When Co35Ta65 (amorphous) (melt-quenched, moments started parallel, atoms fixed, no phonons) is calculated with LDA + Kubo-Greenwood on PBEsol geometries (remark: the same calculation in PBEsol missed its lab check on glasses; a learned potential made the glass), the ρ_res of the spin channel aligned with the starting moments alone is 260 uOhm cm and the spin-resolved residual resistivity, spin antiparallel to the initial moments is 260 uOhm cm.
We ran LDA + Kubo-Greenwood on PBEsol geometries on a random distribution of silicon vacancies in titanium silicide (TiSi) (Pnma) (orientational average without atomic motion, starting from ferromagnetic order, defects on 24% of silicon positions or 12.0 out of 100 sites in the crystal) (remark: may be somewhat high, as the method gives the perfect crystal a resistivity too; the host has few or slow carriers, so it may be off severalfold; the lattice partly rebuilt itself on relaxing; a cell changed shape, which a film might not allow; not fully relaxed; relaxed without spin) and found that its single-spin-channel residual resistivity ρ0 (spin parallel to the initial magnetisation) is 360 uOhm cm and its spin-down residual resistivity (spin antiparallel to the initial moments) is 360 uOhm cm.
When anti-site disordering in intermetallic Al3Ti (I4/mmm) (D0₂₂, LRO parameter 0.50 (1 = perfect order, 0 = random), FM starting configuration, no lattice vibrations, orientation-averaged) is calculated with PBEsol + Kubo-Greenwood (remark: not checked against measurements; a cell changed shape, which a film might not allow; relaxed without spin), the single-spin-channel residual resistivity ρ0 (spin parallel to the initial magnetisation) is 290 uOhm cm and the spin-down residual resistivity (spin antiparallel to the initial moments) is 290 uOhm cm.
When anti-site disordering in intermetallic RuAl (Pm-3m) (S = 0.51 on a scale from 0 (random) to 1 (ordered), ferromagnetic start, no lattice vibrations, directional average) is calculated with LDA + Kubo-Greenwood on PBEsol geometries (remark: not checked against measurements; relaxed without spin), the single-spin-channel residual resistivity ρ0 (spin parallel to the initial magnetisation) is 450 uOhm cm and the spin-down residual resistivity (spin antiparallel to the initial moments) is 450 uOhm cm.
We ran LDA + Kubo-Greenwood on PBEsol geometries on amorphous Ni60Al15O25 (melt-quenched, begun with parallel moments, atoms at rest) (remark: the same calculation in PBEsol missed its lab check on glasses; its elements have begun to separate, so it may depend on the cell's size; a learned potential made the glass) and found that its ρ_res of the spin channel aligned with the starting moments alone is 620 uOhm cm and its spin-resolved residual resistivity, spin antiparallel to the initial moments is 300 uOhm cm.
When amorphous Ni48Al12O40 (melt-quenched, begun with parallel moments, atoms at rest) is calculated with LDA + Kubo-Greenwood on PBEsol geometries (remark: the same calculation in PBEsol missed its lab check on glasses; the true value may be far higher, owing to localization; functionals differ widely on it; its elements have begun to separate, so it may depend on the cell's size; a learned potential made the glass), the ρ_res of the spin channel aligned with the starting moments alone is 1000 uOhm cm and the spin-resolved residual resistivity, spin antiparallel to the initial moments is 590 uOhm cm.
We ran PBEsol + Kubo-Greenwood on amorphous Ni60Al15N25 (melt-quenched, begun with parallel moments, atoms at rest) (remark: this method missed its lab check on glasses; some light atoms bonded to each other; a learned potential made the glass) and found that its ρ_res of the spin channel aligned with the starting moments alone is 430 uOhm cm and its spin-resolved residual resistivity, spin antiparallel to the initial moments is 430 uOhm cm.
When randomly placed Ta atoms on Al sites in NiAl (Pm-3m) (6.1 per 100 lattice sites, or 12% of the Al sites, begun with parallel moments, atoms at rest, averaged over directions) is calculated with r2SCAN + Kubo-Greenwood on PBEsol geometries (remark: this functional tends to overestimate metals' moments), the single-spin-channel residual resistivity ρ0 (spin parallel to the initial magnetisation) is 130 uOhm cm and the spin-down residual resistivity (spin antiparallel to the initial moments) is 130 uOhm cm.